Calculated properties

post-spinel NaRu$_2$O$_4$ by DFT (r2SCAN) → shear modulus μ 70 GPa, Young's modulus E 186 GPa
Li2Ag6Al (P42/mnm), (301) surface by DFT (r2SCAN) → surface energy σ 0.9 J m-2
MgCdTe2 (P-4m2) by the study of doping limits (r²SCAN+rVV10, against HSE06's band edges) → n-type pinning energy below the CBM 0.04 eV, E$_F$ − E$_V$ at the p-type doping limit 0.12 eV, lower of the two doping limits, each measured into the gap from its band edge 0.04 eV
Hf$_3$SiC$_2$ (No. 194) by DFT (r2SCAN) → density 11.21 g cm⁻³, energy relative to the most stable decomposition products 58 meV/atom, energy of cohesion 7.49 eV per atom, total DOS at the Fermi energy 0.27 per eV per atom
strontium indium oxide (Sr$_6$In$_2$O) (No. 225) by DFT (r2SCAN) → magnetic moment 0.1 μB/atom
hafnium titanium arsenide (HfTi$_3$As$_2$) (No. 107) by DFT (r2SCAN) → magnetic moment 0.0 μB/atom
Ho3Tl (Pm-3m), neutral Tl vacancy, Tl-rich by DFT (r2SCAN) → defect formation energy 3.6 eV
radium niobium oxide (RaNb$_2$O$_6$) (No. 14), (010) face by DFT (r2SCAN) → surface energy σ 0.8 J m-2
cesium barium chromium fluoride (CsBa$_2$Cr$_2$F$_{11}$) (No. 139) by r²SCAN+U → elongation of the equilibrium morphology 1.05, flatness of the Wulff construction 1, percentage of total facet area from the dominant form in the equilibrium morphology 59 %, ⟨γ⟩_Wulff 0.41 J m-2, E$_f$ of a 5 nm nanoparticle -3.501 eV per atom, sphericity of the equilibrium crystal shape 0.92
gold indium gallium oxide (Au$_2$InGaO$_4$) (No. 164), (10$\bar{1}$0) face by DFT (r2SCAN) → E$_{vac}$ − E$_{VBM}$ 5.2 eV
sodium palladium sulfide (NaPd$_2$S$_3$) (No. 164), (0001) face by RPBE (remark: relaxed again to a volume 9% larger than its try's) → oxygen adsorption energy calculated with the RPBE functional 1.285 eV, OOH adsorption energy using the revised PBE functional of Hammer, Hansen and Nørskov 4.24 eV, RPBE adsorption energy of O relative to that of OOH -2.95 eV
Fe5Ni (Cmmm), (110) surface by DFT (r2SCAN) → workfunction 3.8 eV
TaW31 (Fm-3m) by DFT (r2SCAN) → magnetic moment 0.0 μB/atom
GeSiTe$_3$ (No. 162) by r²SCAN+rVV10 → incompressibility 31 GPa
magnesium vanadium oxide (Mg$_4$VO$_5$) (No. 87) by r²SCANh → calculated band gap 3.1 eV
cesium molybdenum sulfide (CsMo$_3$S$_3$) (No. 176) by DFT (r2SCAN) → density 5.05 g cm⁻³, energy relative to the most stable decomposition products -64 meV/atom, energy of cohesion 4.74 eV per atom